DFT results

PBEsol, with HSE06's band energies predicts that NaB3C (Pnma) (carriers: electrons) (remark: not converged) has an electron mobility along the highest-mobility axis (full matrix elements) of 150 cm²/(V s).
PBEsol, with HSE06's band energies gives Zn4SiO6 (I-4) (carriers: electrons) an electron mobility along the highest-mobility axis (full matrix elements) of 130 cm²/(V s), a μn in the basal plane of a hexagonal, trigonal or tetragonal structure of 120 cm²/(V s), an electron mobility μe in the [001] direction of 130 cm²/(V s), a weighted electron mobility μ(m*_DOS/me)^(3/2) of 21 cm²/(V s), an electron momentum relaxation time of 22 fs and a thermopower magnitude at an electron density of 10¹⁸ cm⁻³ from the same model of 300 μV/K.
PBEsol, with HSE06's band energies predicts that HgZn2BeSe4 (I-42m) (carriers: electrons) has an electron mobility along the highest-mobility axis (full matrix elements) of 600 cm²/(V s), a μn in the basal plane of a hexagonal, trigonal or tetragonal structure of 600 cm²/(V s), an electron mobility along [001] (tetragonal) or [0001] (trigonal or hexagonal) of 440 cm²/(V s), a weighted electron mobility μ(m*_DOS/me)^(3/2) of 33 cm²/(V s), an electron momentum relaxation time of 51 fs and a thermopower magnitude at an electron density of 10¹⁸ cm⁻³ from the same model of 240 μV/K.
PBEsol, with HSE06's band energies predicts that tetragonal MgH2 (carriers: electrons) has an electron mobility along the highest-mobility axis (full matrix elements) of 190 cm²/(V s), a μn in the basal plane of a hexagonal, trigonal or tetragonal structure of 160 cm²/(V s), an electron mobility along [001] (tetragonal) or [0001] (trigonal or hexagonal) of 190 cm²/(V s), a weighted electron mobility μ(m*_DOS/me)^(3/2) of 230 cm²/(V s), an electron momentum relaxation time of 48 fs and a thermopower magnitude at an electron density of 10¹⁸ cm⁻³ from the same model of 460 μV/K.
PBEsol, with HSE06's band energies gives CaGa2O4 (P2_1/m) (carriers: electrons) an electron mobility along the highest-mobility axis (full matrix elements) of 180 cm²/(V s), a weighted electron mobility μ(m*_DOS/me)^(3/2) of 37 cm²/(V s), an electron momentum relaxation time of 36 fs, a thermopower magnitude at an electron density of 10¹⁸ cm⁻³ from the same model of 310 μV/K, an acoustic phonon contribution to electron resistivity (to the nearest 5%) of 0.00 % and a DOS effective mass m*d of electrons with HSE06 band energies of 0.36 m_e.
PBEsol, with HSE06's band energies predicts that BeAl2C2 (I-42d) (carriers: electrons) has an electron mobility along the highest-mobility axis (full matrix elements) of 2000 cm²/(V s), a μn in the basal plane of a hexagonal, trigonal or tetragonal structure of 2000 cm²/(V s), an electron mobility along [001] (tetragonal) or [0001] (trigonal or hexagonal) of 1100 cm²/(V s), a weighted electron mobility μ(m*_DOS/me)^(3/2) of 260 cm²/(V s), an electron momentum relaxation time of 270 fs and a thermopower magnitude at an electron density of 10¹⁸ cm⁻³ from the same model of 300 μV/K.
PBEsol, with HSE06's band energies predicts that BaSrB4C4 (I422) (carriers: electrons) has an electron mobility along the highest-mobility axis (full matrix elements) of 130 cm²/(V s), a μn in the basal plane of a hexagonal, trigonal or tetragonal structure of 130 cm²/(V s), an electron mobility along [001] (tetragonal) or [0001] (trigonal or hexagonal) of 41 cm²/(V s), a weighted electron mobility μ(m*_DOS/me)^(3/2) of 130 cm²/(V s), an electron momentum relaxation time of 42 fs and a thermopower magnitude at an electron density of 10¹⁸ cm⁻³ from the same model of 470 μV/K.
PBEsol, with HSE06's band energies predicts that NaSbTe2 (R-3m) (carriers: electrons) has an electron mobility along the highest-mobility axis (full matrix elements) of 560 cm²/(V s), a μn in the basal plane of a hexagonal, trigonal or tetragonal structure of 560 cm²/(V s), an electron mobility along [001] (tetragonal) or [0001] (trigonal or hexagonal) of 110 cm²/(V s), a weighted mobility of electrons of 51 cm²/(V s), an electron momentum relaxation time of 42 fs and a thermopower magnitude at an electron density of 10¹⁸ cm⁻³ from the same model of 290 μV/K.
PBEsol, with HSE06's band energies gives wurtzite AlSb (P6_3mc) (carriers: electrons) an electron mobility along the highest-mobility axis (full matrix elements) of 270 cm²/(V s), a μn in the basal plane of a hexagonal, trigonal or tetragonal structure of 270 cm²/(V s), an electron mobility along [001] (tetragonal) or [0001] (trigonal or hexagonal) of 170 cm²/(V s), a weighted electron mobility μ(m*_DOS/me)^(3/2) of 250 cm²/(V s), an electron momentum relaxation time of 40 fs and a thermopower magnitude at an electron density of 10¹⁸ cm⁻³ from the same model of 500 μV/K.
PBEsol, with HSE06's band energies predicts that CuBe2GaS4 (I-4) (carriers: electrons) has an electron mobility along the highest-mobility axis (full matrix elements) of 150 cm²/(V s), a μn in the basal plane of a hexagonal, trigonal or tetragonal structure of 150 cm²/(V s), an electron mobility along [001] (tetragonal) or [0001] (trigonal or hexagonal) of 73 cm²/(V s), a weighted electron mobility μ(m*_DOS/me)^(3/2) of 60 cm²/(V s), an electron momentum relaxation time of 37 fs and a thermopower magnitude at an electron density of 10¹⁸ cm⁻³ from the same model of 400 μV/K.
PBEsol, with HSE06's band energies gives rutile GeO2 (P42/mnm) (carriers: electrons) an electron mobility along the highest-mobility axis (full matrix elements) of 500 cm²/(V s), a μn in the basal plane of a hexagonal, trigonal or tetragonal structure of 360 cm²/(V s), an electron mobility along [001] (tetragonal) or [0001] (trigonal or hexagonal) of 500 cm²/(V s), a weighted electron mobility μ(m*_DOS/me)^(3/2) of 59 cm²/(V s), an electron momentum relaxation time of 65 fs and a thermopower magnitude at an electron density of 10¹⁸ cm⁻³ from the same model of 280 μV/K.
PBEsol, with HSE06's band energies predicts that 1T-HfS2 (carriers: electrons) (remark: not converged) has an electron mobility along the highest-mobility axis (full matrix elements) of 51 cm²/(V s) and an in-plane electron mobility (ab plane) of 51 cm²/(V s).